Computed values

SnGeTe4 in Cmc21, -0.75% biaxial strain in the (010) plane
functional: rev-vdW-DF2
longest Sn bond length in the first coordination shell: 3.072 Å

barium copper tin selenide (BaCu2SnSe4) in Ama2, -0.8% (100) biaxial strain
functional: PET-OMAD-S (machine-learned potential)
strain energy per atom: 0.611 meV/atom
avg. in-plane stress (+ = tension): -0.475 GPa

In2GeSiO7 in Cm, under biaxial strain of +2% in the (010) plane, other dimensions fixed
functional: SevenNet-l3i5 (machine-learned potential)
strain energy per atom: 9.578 meV/atom
avg. in-plane stress (+ = tension): 5.746 GPa

zinc hafnium oxide (ZnHfO3) in R3c
functional: GGA-PBEsol
mean atomic volume: 11.5 A^3/atom

Mo3ReS5Se3 in P3m1, +1.6% biaxial strain in the (0001) plane, other dimensions held
functional: GGA-PBE
computed E_gap: 0.00 eV

Cs2IrCl3I3 in R3m
functional: SevenNet-l3i5 (machine-learned potential)
remark: without LO-TO splitting
highest phonon wavenumber at q = 0 (without LO–TO splitting): 291 cm⁻¹

ordered PbGe0.5Si2.5 in Cm
functional: LDA
remark: doubtful: it includes the strain energy of another functional's geometry
formation energy from the elements: 0.29 eV per atom

indium nitride (InN) in F-43m
functional: PET-OMAD-S (machine-learned potential)
formation energy from the elements: -0.01 eV per atom
experiment: InN (P63mc): formation enthalpy -4.8 kcal/mol, or -0.104 eV/atom (298 K)